r2SCAN+rVV10 run on Sr/Zr co-doped CaTiO₃ perovskite (4 Sr replacing Ca and 4 Zr replacing Ti per 8 f.u.), one SQS realization, zero-stress geometry, s.g. P1 (remark: not checked against measurements) finished: average bond length dav of Zr = 2.076 angstrom, shortest nearest-neighbour bond length at Zr sites = 2.006 angstrom, CN_eff(Zr) = 5.9, largest deviation of Zr from its ideal lattice site = 0.13 angstrom, largest deviation of O from its ideal lattice site = 0.66 angstrom